At the r2SCAN+rVV10 level, BBeCTi (P-3m1) shows a net magnetic moment μ of 0.00 μ_B/atom.

At the r2SCAN meta-GGA level, UTa4C2N3 (R-3m) shows a volume per atom of 11.5 Å³ per atom.